DFT results

Crystal, Symmetry, Case, Theory, Remark, Result
Y-Sc-Pt compound YScPt2, No. 225, -, DFT (r2SCAN), -, density of states within about 0.4 eV of the Fermi level 0.551 states/eV per atom
KAg2FeV2O8, No. 147, "point defect K_Ag (q = 0), 42-atom cell, from the pure elements", hybrid DFT (HSE06), not the ground state; doubtful: it includes the strain energy of another functional's geometry, formation energy -2.52 eV